At the MACE-MPA-0 (machine-learned potential) level, Ba2AlAsO6 in Fm-3m, #225 shows an atomic volume of 12.3 Å³ per atom.

According to HSE06, RbKTeSe in P3m1 has an atomic volume of 41.6 Å³ per atom.

According to PBEsol, ordered Mg1.5Zn0.5SiO4 in P-3m1, #164 has an atomic volume of 10.5 Å³ per atom.

According to HSE12, TiAgCu4 in F-43m has an atomic volume of 13.5 Å³ per atom.

According to r2SCAN, Ca4Zn in I4/mmm, #139 has an atomic volume of 35.2 Å³ per atom.

According to PBEsol, Mg2ZnC3N6 in C2/m (remark: doubtful: it relaxed to a cell whose proportions differ from the given one's by over 8%) has an atomic volume of 10.7 Å³ per atom.

According to Stillinger-Weber (force field), Cd3HgTe4 in R3m has an atomic volume of 33.9 Å³ per atom.

According to PET-MAD-S 1.6+D3(BJ) (machine-learned potential), SrOBr in C2/m, #12 (pressurized to 1.5 GPa) has an atomic volume of 22.4 Å³ per atom.

At the HSE06 level, LaGaAl in P6_3/mmc, #194 shows an atomic volume of 24.7 Å³ per atom.

According to SevenNet-l3i5 (machine-learned potential), Sn2GeC9 in P3m1, #156 has an atomic volume of 10.1 Å³ per atom.

According to PET-MAD-S 1.6 (machine-learned potential), CaLa2SbN in P4/mmm, #123 has an atomic volume of 24.9 Å³ per atom.

At the PBEsol level, Al2CO in R-3m, #166 (+0.75% isotropic strain within the (10-10) plane) shows an atomic volume of 10.1 Å³ per atom.

At the MS1 level, TaV2MoO6 in R3, #146 (remark: doubtful) shows an atomic volume of 11.2 Å³ per atom.

According to PBEsol, ordered W0.5Mo0.5Si0.25Ge1.75 in I4mm, #107 has an atomic volume of 14.7 Å³ per atom.

At the MACE-MPA-0 (machine-learned potential) level, Ti2VSi2 in P4/mbm, #127 (-0.5% uniaxial strain parallel to [110]) shows an atomic volume of 14.6 Å³ per atom.

At the r2SCAN level, spinel MgSc2Se4 shows an atomic volume of 24.9 Å³ per atom.

According to PET-OMAD-S (machine-learned potential), Cd5MgS4Se2 in P-3m1, #164 has an atomic volume of 20.2 Å³ per atom.

According to r2SCAN, PdPt2Bi2 in R-3m, #166 (-1% isotropic strain within the (0001) plane) has an atomic volume of 21.2 Å³ per atom.

According to PBEsol, InBiTa2O8 in P-1 (-0.8% biaxial strain in the (001) plane) has an atomic volume of 12.6 Å³ per atom.

According to PBEsol, NiCuIn in F-43m, #216 has an atomic volume of 16.0 Å³ per atom.

According to PBEsol, Mg2PbSiSb4 in I-4, #82 has an atomic volume of 32.8 Å³ per atom.

According to r2SCAN, Sc2RuFe in P4/mmm, #123 (remark: doubtful) has an atomic volume of 16.7 Å³ per atom.

At the optB88-vdW level, Si4GeC3 in P-43m, #215 (-0.8% isotropic strain within the (001) plane) shows an atomic volume of 12.8 Å³ per atom.

At the r2SCAN+SOC level, Pd4Zn2CdSn in P4/mmm, #123 shows an atomic volume of 15.7 Å³ per atom.